Computed values

formula	case	method	remark	result
(110) surface of NiAl with 6.5 terrace Cl per nm²	etch step *NiCl + *Cl → NiCl2(g) (the Ni is an adatom, and takes Cl from the terrace), 0.92 nm² surface cell	rev-vdW-DF2//r²SCAN+rVV10	not checked against measurements; a structure isn't fully relaxed	reaction energy (to the adsorbed products, before desorption) 0.07 eV; reaction energy (to the adsorbed product in its lowest form found) -0.07 eV
reaction Co(acac)2(g) + 2 SiH4(g) → CoSi2(s) + 3 C2H2(g) + 4 CO(g) + 8 H2(g)	acac: acetylacetonate	rev-vdW-DF2	this method missed its lab check, putting depositions too far uphill	electronic reaction energy 11.34 eV; reaction free energy with each gas at 1 bar (200 °C) 1.87 eV; reaction free energy with each gas at 1 bar (300 °C) 0.21 eV; reaction free energy with each gas at 1 bar (400 °C) -1.47 eV